First-principles data

We ran GAM on HgZn2Te3 (mercury zinc telluride) (No. 44) and found that its Debye temperature from elastic wave velocities is 174.2 K.

We ran rVV10 on CaAgSCl (R-3m) and found that its Debye temperature from elastic wave velocities is 247.3 K.

We ran SevenNet-0 (machine-learned potential) on intermetallic CrAl3Ga (No. 166) and found that its Debye temperature from elastic wave velocities is 460.7 K.

When intermetallic MgScTa (No. 107) is calculated with PBEsol, the Debye temperature from elastic wave velocities is 270.0 K.